Computed values

- Ge2ZnO3 (space group P4mm): rev-vdW-DF2 electron band mass 0.53 mₑ
- rhombohedral CoRh (space group R-3m), +1.6% strain along [0001], no Poisson relaxation: GGA-PBEsol total magnetic moment per atom 1.09 μ_B/atom